α-cristobalite SiO2 (101) with silanol number αOH = 4.9 nm⁻² (single silanols), C atom (in C6H14O3V; bonded to 3 H and C; one of 4 alike) of the adsorbed product of the step O-H* + VO(OiPr)3 → O-VO(OiPr)2* + iPrOH, surface coverage 0.61 nm⁻²; PBEsol ΔSCF on r²SCAN+rVV10 geometries (remark: its lab check passed, but had no case like this; the product may have lower forms); core-level C 1s binding energy (from the vacuum level of the adsorbate-free surface, calibrated to one measured line): 290.50 eV